Relaxed structures from a DFT study of N on Si's site near the interface of pseudomorphic Si0.75Ge0.25 on Si(001)

They can include metastable forms and reference structures, such as a clean host or a free molecule. Learned potentials proposed many of the starting structures, and made any amorphous part.

A periodic cell (Ge30NSi209, net moment 1 μB), relaxed in r2SCAN:
240
Lattice="12.174 0 0 0 12.174 0 0 0 32.9198" pbc="T T T"
Si 7.913 0.599 0.693
Si 11.561 1.854 0.7
Si 3.036 3.033 0.718
Si 6.678 4.287 0.696
Ge 10.34 5.474 0.722
Si 1.826 6.685 0.715
Si 5.466 7.927 0.712
Ge 9.119 9.135 0.719
Ge 0.627 10.309 0.697
Si 4.267 11.565 0.72
Ge 0.006 0.023 2.097
Si 3.651 1.213 2.09
Ge 7.301 2.441 2.091
Si 10.959 3.629 2.117
Si 2.398 4.849 2.071
Si 6.097 6.108 2.063
Si 9.742 7.307 2.128
Si 1.221 8.479 2.117
Si 4.848 9.738 2.097
Si 8.466 10.976 2.096
Ge 4.239 5.497 3.449
Si 7.9 6.709 3.448
Si 1.854 0.607 3.48
Si 5.46 1.794 3.473
Si 9.15 3.022 3.491
Si 0.592 4.273 3.472
Si 11.57 7.892 3.487
Si 3.028 9.136 3.479
Si 6.662 10.35 3.472
Ge 10.298 11.564 3.508
Si 7.282 8.513 4.806
Si 10.958 9.705 4.845
Si 2.447 10.971 4.845
Si 9.7 1.232 4.912
Ge 1.193 2.43 4.882
Ge 4.853 3.623 4.887
Ge 8.514 4.873 4.863
Si 12.163 6.075 4.871
Si 3.598 7.318 4.854
Si 6.073 12.171 4.854
Si 7.867 0.623 6.249
Si 1.807 6.683 6.24
Ge 5.463 7.882 6.221
Ge 9.12 9.076 6.222
Ge 0.597 10.363 6.247
Si 4.246 11.608 6.219
Si 11.515 1.819 6.285
Si 3.013 3.046 6.296
Si 6.689 4.247 6.275
Si 10.36 5.461 6.264
Si 3.632 1.218 7.633
Si 7.278 2.43 7.635
Si 10.929 3.644 7.649
Si 2.408 4.874 7.637
Si 6.059 6.047 7.639
Si 9.703 7.243 7.637
Si 1.193 8.495 7.609
Ge 4.864 9.779 7.625
Si 12.134 0.022 7.668
Ge 8.507 10.954 7.652
Si 1.805 0.618 8.999
Si 5.451 1.845 8.997
Si 9.097 3.025 9.014
Si 0.584 4.263 9.005
Si 4.241 5.438 9.005
Si 7.879 6.645 8.991
Ge 11.536 7.906 9.022
Ge 2.992 9.138 9.03
Si 6.68 10.324 9.053
Si 10.331 11.578 9.065
Ge 6.089 0.021 10.402
Si 9.668 1.221 10.417
Si 1.208 2.442 10.353
Si 4.836 3.634 10.399
Si 8.461 4.842 10.363
Si 0.008 6.064 10.404
Ge 3.642 7.256 10.437
Ge 7.268 8.456 10.441
Si 10.923 9.75 10.428
Si 2.355 10.985 10.397
Si 2.993 3.039 11.748
Ge 10.29 5.511 11.741
Ge 11.555 1.79 11.755
Si 6.661 4.264 11.762
Si 1.799 6.649 11.816
Si 9.105 9.158 11.801
Si 0.585 10.321 11.781
Ge 4.204 11.57 11.791
Si 7.87 0.658 11.861
Si 5.453 7.799 11.889
Si 1.227 8.501 13.137
Si 3.553 1.245 13.155
Si 7.221 2.517 13.215
Ge 10.909 3.656 13.173
Si 2.428 4.825 13.17
Si 9.669 7.334 13.155
Ge 4.861 9.698 13.205
Si 8.494 10.981 13.169
Si 12.148 12.115 13.159
Si 6.024 5.948 13.283
Si 1.794 0.523 14.511
Si 0.608 4.228 14.508
Si 7.871 6.718 14.544
Ge 11.538 7.93 14.517
Si 10.327 11.556 14.522
Ge 5.273 2.038 14.633
Si 9.058 3.094 14.554
Si 3.036 9.002 14.564
Si 6.684 10.437 14.564
Si 4.228 5.121 14.69
N 4.428 3.578 15.627
Si 6.037 0.101 15.945
Ge 9.721 1.239 15.905
Ge 1.252 2.4 15.894
Si 8.521 4.92 15.924
Ge 0.032 6.058 15.924
Si 3.697 7.143 15.913
Si 7.29 8.572 15.906
Si 10.942 9.77 15.92
Si 2.447 10.885 15.891
Si 3.275 3.135 16.957
Si 7.886 0.622 17.305
Si 11.576 1.836 17.299
Si 10.345 5.476 17.299
Si 1.871 6.707 17.303
Si 5.485 7.904 17.262
Si 9.127 9.14 17.274
Si 0.612 10.356 17.265
Si 4.251 11.55 17.268
Si 6.803 4.31 17.366
Si 3.732 1.317 18.496
Si 2.555 4.835 18.526
Si 0.024 0.012 18.633
Si 10.982 3.659 18.648
Si 9.755 7.319 18.638
Si 1.236 8.54 18.634
Si 4.88 9.732 18.627
Si 8.527 10.964 18.64
Si 7.347 2.455 18.665
Si 6.124 6.118 18.657
Si 1.89 0.685 19.91
Si 0.699 4.249 19.926
Si 5.501 1.841 19.977
Si 9.174 3.049 20.023
Si 4.291 5.488 19.983
Si 7.947 6.717 20.016
Si 11.59 7.922 19.991
Si 3.06 9.148 19.994
Si 6.705 10.347 19.997
Si 10.369 11.573 19.993
Si 6.102 0.012 21.344
Si 1.253 2.448 21.334
Si 4.895 3.663 21.348
Si 0.058 6.077 21.311
Si 3.67 7.313 21.347
Si 2.474 11.014 21.307
Si 9.77 1.216 21.37
Si 8.55 4.88 21.364
Si 7.328 8.538 21.372
Si 10.979 9.748 21.353
Si 7.931 0.613 22.713
Si 11.604 1.835 22.71
Si 3.068 3.057 22.709
Si 6.718 4.267 22.717
Si 10.399 5.48 22.694
Si 1.849 6.706 22.708
Si 5.495 7.919 22.715
Si 9.158 9.145 22.725
Si 0.645 10.385 22.684
Si 4.281 11.582 22.709
Si 0.027 0.012 24.076
Si 3.671 1.23 24.075
Si 7.323 2.439 24.077
Si 10.985 3.659 24.072
Si 2.454 4.88 24.074
Si 6.105 6.092 24.077
Si 9.774 7.305 24.064
Si 1.241 8.547 24.054
Si 4.883 9.749 24.07
Si 8.54 10.968 24.084
Si 1.847 0.62 25.441
Si 5.495 1.832 25.439
Si 9.152 3.049 25.433
Si 0.629 4.271 25.439
Si 4.278 5.484 25.438
Si 7.941 6.697 25.429
Si 11.591 7.931 25.428
Si 3.059 9.142 25.433
Si 6.709 10.353 25.437
Si 10.369 11.58 25.439
Si 6.097 0.003 26.802
Si 9.755 1.227 26.805
Si 1.232 2.445 26.805
Si 4.882 3.657 26.801
Si 8.536 4.871 26.798
Si 0.016 6.101 26.796
Si 3.664 7.312 26.795
Si 7.323 8.523 26.793
Si 10.971 9.749 26.799
Si 2.449 10.965 26.801
Si 7.922 0.614 28.162
Si 11.58 1.837 28.169
Si 3.058 3.05 28.167
Si 6.706 4.263 28.163
Si 10.36 5.484 28.159
Si 1.84 6.705 28.162
Si 5.493 7.914 28.154
Si 9.142 9.138 28.161
Si 0.622 10.355 28.162
Si 4.271 11.571 28.167
Si 0.011 0.006 29.526
Si 3.659 1.224 29.532
Si 7.306 2.435 29.53
Si 10.964 3.661 29.534
Si 2.443 4.878 29.526
Si 6.086 6.087 29.523
Si 9.74 7.306 29.521
Si 1.227 8.529 29.526
Si 4.881 9.736 29.519
Si 8.528 10.963 29.527
Si 1.833 0.612 30.895
Si 5.48 1.83 30.902
Si 9.13 3.044 30.891
Si 0.621 4.269 30.893
Si 4.261 5.483 30.898
Si 7.908 6.7 30.883
Si 11.568 7.911 30.878
Si 3.059 9.128 30.888
Si 6.697 10.352 30.887
Si 10.356 11.576 30.886
Si 8.494 4.868 32.241
Si 7.275 8.517 32.245
Si 10.953 9.736 32.224
Si 2.473 10.961 32.244
Si 9.742 1.22 32.262
Si 1.219 2.439 32.259
Si 4.856 3.654 32.267
Si 0.017 6.098 32.25
Si 3.648 7.305 32.269
Si 6.087 12.171 32.261

A periodic cell (Ge30NSi209, charge +1), relaxed in r2SCAN:
240
Lattice="12.174 0 0 0 12.174 0 0 0 32.9198" pbc="T T T"
Si 7.917 0.599 0.693
Si 11.565 1.854 0.699
Si 3.039 3.031 0.715
Si 6.681 4.286 0.694
Ge 10.344 5.473 0.72
Si 1.83 6.684 0.711
Si 5.471 7.925 0.709
Ge 9.122 9.135 0.718
Ge 0.63 10.308 0.694
Si 4.271 11.564 0.72
Ge 0.015 0.023 2.094
Si 3.66 1.213 2.088
Ge 7.311 2.442 2.09
Si 10.968 3.631 2.116
Si 2.407 4.848 2.067
Si 6.108 6.107 2.061
Si 9.752 7.308 2.125
Si 1.232 8.479 2.113
Si 4.862 9.736 2.095
Si 8.476 10.977 2.096
Ge 4.251 5.49 3.443
Si 7.915 6.705 3.446
Si 1.865 0.604 3.477
Si 5.472 1.791 3.47
Si 9.163 3.021 3.49
Si 0.606 4.273 3.471
Si 11.584 7.89 3.485
Si 3.043 9.131 3.473
Si 6.677 10.345 3.473
Ge 10.312 11.562 3.508
Si 3.615 7.311 4.848
Si 7.305 8.508 4.808
Si 10.979 9.703 4.842
Si 2.469 10.966 4.837
Si 9.721 1.233 4.911
Ge 1.21 2.429 4.878
Ge 4.871 3.62 4.884
Ge 8.536 4.873 4.865
Si 0.008 6.075 4.872
Si 6.09 12.168 4.852
Si 7.888 0.618 6.244
Si 1.832 6.677 6.241
Ge 5.484 7.869 6.213
Ge 9.151 9.062 6.224
Ge 0.626 10.356 6.24
Si 4.265 11.602 6.216
Si 11.538 1.819 6.285
Si 3.033 3.04 6.291
Si 6.71 4.242 6.271
Si 10.386 5.457 6.267
Si 3.655 1.214 7.63
Si 7.307 2.428 7.631
Si 2.434 4.867 7.636
Si 6.086 6.042 7.638
Si 1.219 8.491 7.608
Ge 4.885 9.766 7.613
Ge 8.537 10.947 7.641
Si 0.001 0.019 7.656
Si 10.962 3.645 7.657
Si 9.742 7.235 7.652
Si 1.836 0.622 9.007
Si 5.478 1.842 8.987
Si 9.126 3.021 9.01
Si 0.621 4.259 9.018
Si 4.267 5.431 9.001
Si 7.909 6.636 8.992
Ge 11.588 7.886 9.044
Ge 3.023 9.127 9.03
Si 6.709 10.302 9.029
Si 10.38 11.554 9.036
Ge 6.124 0.005 10.367
Si 9.742 1.204 10.375
Si 1.251 2.447 10.376
Si 4.871 3.63 10.395
Si 8.493 4.837 10.372
Si 0.071 6.046 10.444
Ge 3.663 7.242 10.437
Ge 7.297 8.45 10.439
Si 10.963 9.745 10.424
Si 2.374 10.979 10.394
Ge 10.329 5.5 11.747
Si 7.954 0.582 11.776
Ge 11.591 1.787 11.761
Si 3.047 3.053 11.772
Si 6.685 4.253 11.766
Si 9.146 9.139 11.787
Si 0.614 10.32 11.792
Ge 4.259 11.529 11.764
Si 1.874 6.62 11.88
Si 5.475 7.78 11.873
Si 3.574 1.219 13.133
Si 7.361 2.454 13.104
Si 1.246 8.497 13.146
Ge 10.952 3.653 13.184
Si 9.704 7.326 13.152
Ge 4.876 9.67 13.2
Si 8.545 10.955 13.159
Si 0.015 12.125 13.173
Si 2.53 4.796 13.283
Si 6.058 5.953 13.291
Ge 5.538 1.632 14.379
Si 1.832 0.553 14.539
Si 0.635 4.248 14.531
Si 7.902 6.707 14.527
Ge 11.55 7.936 14.523
Si 6.736 10.342 14.526
Si 10.361 11.557 14.527
Si 9.093 3.076 14.551
Si 3.027 9.057 14.567
Si 4.337 5.238 14.848
Ge 9.777 1.243 15.911
Ge 1.374 2.467 15.912
Si 8.355 4.857 15.899
Ge 12.132 6.05 15.94
Si 3.645 7.238 15.941
Si 7.295 8.523 15.92
Si 10.944 9.77 15.927
Si 2.448 10.915 15.908
Si 6.114 12.132 15.956
N 4.771 3.974 16.155
Si 3.353 3.255 17.131
Si 6.347 4.268 17.114
Si 7.918 0.627 17.299
Si 11.645 1.872 17.303
Si 10.221 5.445 17.285
Si 1.811 6.716 17.319
Si 5.452 7.944 17.281
Si 9.119 9.142 17.277
Si 0.605 10.372 17.276
Si 4.253 11.578 17.274
Si 3.724 1.328 18.54
Si 7.192 2.494 18.541
Si 0.014 0.027 18.639
Si 10.937 3.668 18.64
Si 2.47 4.886 18.621
Si 6.039 6.093 18.609
Si 9.716 7.309 18.634
Si 1.204 8.553 18.648
Si 4.861 9.767 18.649
Si 8.515 10.967 18.648
Si 1.865 0.693 19.927
Si 9.06 3.075 19.931
Si 5.48 1.839 20.005
Si 0.615 4.274 19.969
Si 4.247 5.52 20.019
Si 7.885 6.691 19.973
Si 11.549 7.926 19.99
Si 3.033 9.163 20.004
Si 6.689 10.362 20.007
Si 10.348 11.588 19.991
Si 9.694 1.249 21.318
Si 1.213 2.461 21.34
Si 8.507 4.88 21.342
Si 0.009 6.102 21.34
Si 7.287 8.522 21.348
Si 10.947 9.758 21.35
Si 2.446 11.024 21.32
Si 6.085 0.015 21.365
Si 4.862 3.676 21.356
Si 3.641 7.341 21.375
Si 7.908 0.623 22.719
Si 11.54 1.851 22.68
Si 3.034 3.067 22.713
Si 6.69 4.274 22.718
Si 10.347 5.486 22.694
Si 1.816 6.721 22.722
Si 5.472 7.933 22.727
Si 9.12 9.138 22.707
Si 0.611 10.39 22.686
Si 4.255 11.59 22.718
Si 12.154 0.027 24.056
Si 3.643 1.241 24.077
Si 7.299 2.448 24.08
Si 10.951 3.667 24.066
Si 2.428 4.891 24.079
Si 6.083 6.101 24.081
Si 9.738 7.312 24.064
Si 1.213 8.56 24.064
Si 4.863 9.762 24.081
Si 8.514 10.966 24.074
Si 1.809 0.629 25.427
Si 5.471 1.84 25.44
Si 9.129 3.055 25.436
Si 0.602 4.276 25.435
Si 4.256 5.491 25.44
Si 7.915 6.705 25.436
Si 11.562 7.934 25.427
Si 3.036 9.149 25.437
Si 6.69 10.364 25.441
Si 10.342 11.578 25.433
Si 6.08 0.013 26.803
Si 9.735 1.229 26.801
Si 1.211 2.451 26.8
Si 4.865 3.664 26.802
Si 8.519 4.878 26.8
Si 12.17 6.105 26.794
Si 3.646 7.32 26.797
Si 7.304 8.532 26.797
Si 10.952 9.753 26.798
Si 2.424 10.977 26.794
Si 7.907 0.619 28.164
Si 11.563 1.837 28.166
Si 3.041 3.053 28.163
Si 6.692 4.267 28.165
Si 10.345 5.487 28.16
Si 1.824 6.707 28.16
Si 5.477 7.92 28.156
Si 9.127 9.143 28.163
Si 0.606 10.358 28.16
Si 4.251 11.578 28.163
Si 0.002 0.009 29.525
Si 3.649 1.229 29.531
Si 7.298 2.44 29.53
Si 10.955 3.663 29.532
Si 2.433 4.881 29.524
Si 6.077 6.093 29.524
Si 9.732 7.31 29.521
Si 1.218 8.533 29.524
Si 4.869 9.744 29.516
Si 8.518 10.968 29.528
Si 1.826 0.613 30.893
Si 5.474 1.831 30.901
Si 9.125 3.045 30.891
Si 0.615 4.268 30.89
Si 4.255 5.484 30.896
Si 7.902 6.702 30.882
Si 11.562 7.912 30.877
Si 3.053 9.129 30.886
Si 6.689 10.355 30.886
Si 10.35 11.578 30.886
Si 8.495 4.87 32.24
Si 0.017 6.1 32.248
Si 7.275 8.52 32.243
Si 10.953 9.739 32.223
Si 2.473 10.962 32.243
Si 6.086 0 32.261
Si 9.743 1.223 32.262
Si 1.219 2.44 32.257
Si 4.856 3.657 32.265
Si 3.649 7.307 32.267

A periodic cell (Ge30NSi209, net moment 1 μB), relaxed in r2SCAN:
240
Lattice="12.174 0 0 0 12.174 0 0 0 32.9198" pbc="T T T"
Si 7.918 0.591 0.693
Si 11.566 1.844 0.697
Si 3.04 3.023 0.714
Si 6.683 4.277 0.693
Ge 10.346 5.465 0.719
Si 1.832 6.676 0.71
Si 5.473 7.917 0.708
Ge 9.124 9.127 0.717
Ge 0.631 10.301 0.695
Si 4.273 11.556 0.719
Ge 0.016 0.015 2.095
Si 3.662 1.204 2.088
Ge 7.312 2.433 2.091
Si 10.969 3.62 2.114
Si 2.409 4.84 2.066
Si 6.11 6.098 2.061
Si 9.754 7.299 2.125
Si 1.234 8.47 2.113
Si 4.865 9.727 2.094
Si 8.478 10.968 2.096
Ge 4.254 5.479 3.444
Si 7.917 6.693 3.446
Si 1.868 0.593 3.478
Si 5.474 1.78 3.472
Si 9.165 3.011 3.491
Si 0.606 4.259 3.467
Si 11.586 7.88 3.484
Si 3.047 9.119 3.472
Si 6.68 10.334 3.474
Ge 10.313 11.552 3.509
Si 3.619 7.299 4.848
Si 7.308 8.495 4.808
Si 10.982 9.692 4.843
Si 2.475 10.953 4.835
Si 9.723 1.222 4.912
Ge 1.213 2.418 4.879
Ge 4.874 3.609 4.886
Ge 8.538 4.862 4.867
Si 0.009 6.059 4.866
Si 6.094 12.157 4.854
Si 7.891 0.606 6.248
Si 1.831 6.657 6.233
Ge 5.488 7.857 6.215
Ge 9.153 9.05 6.226
Ge 0.633 10.341 6.237
Si 4.269 11.588 6.218
Si 11.541 1.807 6.286
Si 3.036 3.027 6.294
Si 6.713 4.229 6.274
Si 10.39 5.445 6.269
Si 3.661 1.202 7.633
Si 7.309 2.415 7.635
Si 2.438 4.853 7.638
Si 6.088 6.028 7.641
Si 1.219 8.466 7.598
Ge 4.888 9.752 7.615
Ge 8.54 10.932 7.643
Si 0.013 0.005 7.651
Si 10.966 3.632 7.659
Si 9.745 7.221 7.655
Si 1.841 0.608 9.009
Si 5.482 1.827 8.995
Si 9.131 3.007 9.014
Si 0.627 4.243 9.022
Si 4.271 5.414 9.006
Si 7.912 6.621 8.995
Ge 11.592 7.873 9.046
Ge 3.016 9.101 9.016
Si 6.71 10.293 9.035
Si 10.393 11.54 9.027
Si 9.751 1.18 10.364
Si 1.264 2.435 10.384
Si 4.875 3.616 10.404
Si 8.491 4.822 10.377
Si 0.077 6.033 10.447
Ge 3.668 7.228 10.437
Ge 7.297 8.435 10.439
Si 10.966 9.733 10.425
Si 2.379 10.948 10.374
Ge 6.126 12.162 10.376
Ge 10.332 5.488 11.747
Ge 4.235 11.52 11.75
Si 7.969 0.583 11.769
Ge 11.593 1.777 11.757
Si 3.058 3.029 11.791
Si 6.692 4.228 11.781
Si 9.145 9.131 11.788
Si 0.619 10.315 11.786
Si 1.88 6.609 11.884
Si 5.476 7.77 11.881
Si 3.625 1.187 13.126
Si 7.35 2.408 13.1
Si 9.704 7.315 13.149
Si 1.251 8.494 13.144
Ge 10.95 3.641 13.187
Ge 4.885 9.671 13.192
Si 8.544 10.948 13.154
Si 0.028 12.122 13.175
Si 2.542 4.789 13.291
Si 6.053 5.936 13.296
Ge 5.518 1.728 14.436
Si 1.855 0.569 14.521
Si 9.076 3.062 14.537
Si 0.637 4.246 14.528
Si 7.904 6.688 14.527
Ge 11.551 7.934 14.519
Si 6.741 10.333 14.537
Si 10.363 11.554 14.518
Si 3.029 9.076 14.562
Si 4.329 5.266 14.874
Ge 9.774 1.241 15.905
Ge 1.388 2.473 15.912
Si 8.345 4.839 15.896
Ge 12.13 6.048 15.936
Si 3.638 7.267 15.94
Si 7.299 8.508 15.905
Si 10.946 9.771 15.922
Si 2.452 10.934 15.903
Si 6.118 12.137 15.902
N 4.725 4.106 16.255
Si 6.331 4.301 17.132
Si 3.343 3.295 17.153
Si 7.899 0.627 17.279
Si 11.647 1.876 17.29
Si 10.213 5.444 17.277
Si 1.806 6.726 17.317
Si 5.454 7.955 17.278
Si 9.115 9.144 17.268
Si 0.608 10.38 17.267
Si 4.273 11.597 17.253
Si 3.725 1.342 18.525
Si 7.185 2.502 18.525
Si 0.014 0.034 18.631
Si 10.933 3.67 18.633
Si 2.451 4.904 18.639
Si 6.043 6.116 18.623
Si 9.714 7.313 18.627
Si 1.201 8.563 18.643
Si 4.862 9.784 18.637
Si 8.512 10.976 18.634
Si 1.869 0.699 19.915
Si 9.053 3.078 19.919
Si 5.479 1.845 19.997
Si 0.601 4.284 19.975
Si 4.245 5.53 20.02
Si 7.888 6.706 19.979
Si 11.547 7.932 19.985
Si 3.037 9.17 19.994
Si 6.69 10.37 20
Si 10.345 11.592 19.98
Si 9.692 1.254 21.308
Si 1.211 2.464 21.334
Si 8.505 4.884 21.335
Si 0 6.111 21.343
Si 7.289 8.535 21.349
Si 10.944 9.764 21.344
Si 2.446 11.03 21.311
Si 6.084 0.021 21.358
Si 4.861 3.68 21.351
Si 3.639 7.351 21.373
Si 7.907 0.627 22.713
Si 11.538 1.853 22.673
Si 3.032 3.07 22.708
Si 6.688 4.278 22.712
Si 10.341 5.491 22.694
Si 1.814 6.726 22.718
Si 5.472 7.939 22.725
Si 9.121 9.146 22.707
Si 0.611 10.393 22.679
Si 4.255 11.594 22.712
Si 12.153 0.029 24.05
Si 3.641 1.243 24.072
Si 7.298 2.451 24.075
Si 10.95 3.668 24.061
Si 2.427 4.893 24.073
Si 6.082 6.104 24.076
Si 9.735 7.317 24.063
Si 1.211 8.564 24.06
Si 4.862 9.767 24.078
Si 8.514 10.972 24.073
Si 1.809 0.63 25.423
Si 5.471 1.841 25.435
Si 9.128 3.055 25.432
Si 0.601 4.276 25.43
Si 4.256 5.492 25.436
Si 7.913 6.707 25.434
Si 11.561 7.935 25.424
Si 3.036 9.151 25.433
Si 6.69 10.366 25.438
Si 10.343 11.58 25.431
Si 6.079 0.014 26.8
Si 9.735 1.23 26.799
Si 1.21 2.451 26.796
Si 4.865 3.664 26.798
Si 8.518 4.878 26.797
Si 12.169 6.105 26.791
Si 3.646 7.32 26.793
Si 7.302 8.533 26.795
Si 10.951 9.753 26.796
Si 2.423 10.977 26.791
Si 7.907 0.617 28.161
Si 11.563 1.836 28.163
Si 3.041 3.051 28.16
Si 6.692 4.265 28.162
Si 10.345 5.485 28.157
Si 1.824 6.705 28.157
Si 5.476 7.918 28.154
Si 9.127 9.14 28.161
Si 0.606 10.356 28.158
Si 4.251 11.576 28.16
Si 0.002 0.006 29.523
Si 3.649 1.226 29.528
Si 7.298 2.438 29.528
Si 10.955 3.66 29.53
Si 2.434 4.878 29.521
Si 6.077 6.09 29.521
Si 9.732 7.307 29.519
Si 1.218 8.53 29.522
Si 4.868 9.742 29.514
Si 8.518 10.965 29.526
Si 1.827 0.608 30.892
Si 5.474 1.826 30.899
Si 9.126 3.04 30.89
Si 0.616 4.263 30.889
Si 4.256 5.479 30.894
Si 7.903 6.696 30.88
Si 11.563 7.907 30.875
Si 3.053 9.124 30.885
Si 6.689 10.35 30.884
Si 10.351 11.572 30.883
Si 8.496 4.864 32.239
Si 0.018 6.094 32.246
Si 7.277 8.514 32.241
Si 10.954 9.733 32.222
Si 2.474 10.957 32.242
Si 9.743 1.216 32.26
Si 1.22 2.434 32.256
Si 4.857 3.651 32.264
Si 3.651 7.301 32.265
Si 6.087 12.169 32.26
